Simulation summary

According to r2SCAN, Pd5Cu5B2 (F-43m, cubic) has a vibrational free energy (50 K) of 36 meV/atom, a vibrational free energy (100 K) of 32 meV/atom, a vibrational free energy (200 K) of 14 meV/atom, a vibrational free energy (298 K) of -14 meV/atom, a vibrational free energy (600 K) of -142 meV/atom and a vibrational free energy (1000 K) of -371 meV/atom.
According to HSE06, La2Be2GeO7 (P-421m) has an electronic permittivity of 3.49, a refractive index of 1.87, a birefringence of 0.045, a reflectance below the gap of 0.092 and an electronic polarisability of 15.9 Å³ per formula unit.
At the HSE06 + SOC level, n-type carriers in IrBi2 (P21/c, monoclinic) shows a Seebeck coefficient at 600 K (doping 1e+18 per cm³) of 3 μV/K, a Seebeck coefficient at 600 K (doping 1e+19 per cm³) of -76 μV/K, a Seebeck coefficient at 600 K (doping 1e+20 per cm³) of -153 μV/K and a Seebeck coefficient at 600 K (doping 1e+21 per cm³) of -86 μV/K.
At the r2SCAN+U level, Zn2CoTeO6 (C2/c) (at 300 K) shows a lattice thermal conductivity of 11 W/(m K), an isotopically pure lattice thermal conductivity of 11 W/(m K), a lattice thermal conductivity in 100 nm grains of 5.3 W/(m K), a lattice thermal diffusivity of 4.0 mm²/s, an isochoric heat capacity of 2.74 MJ/(m³ K) and a heat capacity weighted anharmonic linewidth percent of frequency of 1.7.
At the r2SCAN level, La2AgCuO2Te2 (P-4m2) shows an electronic permittivity of 7.68, an ionic permittivity of 13.3, a refractive index of 2.77, a birefringence of 0.120, a reflectance below the gap of 0.221 and an electronic polarisability of 28.3 Å³ per formula unit.
At the PBEsol level, LaCo2As2 (I4/mmm, tetragonal) shows an electron phonon coupling lambda (carriers by spin, minority) of 0.81 and a transport electron phonon coupling (carriers by spin, minority) of 0.48.
At the r2SCAN+U level, Mg2VF6 (P42/mnm, tetragonal) shows a mean on site force constant (Mg) of 192 N/m, a mean on site force constant (V) of 269 N/m and a mean on site force constant (F) of 127 N/m.
According to r2SCAN+rVV10, CaYAuTe3 (P21/m, monoclinic) has a mean phonon frequency (Ca) of 144 cm-1, a mean phonon frequency (Y) of 133 cm-1, a mean phonon frequency (Au) of 48 cm-1 and a mean phonon frequency (Te) of 101 cm-1.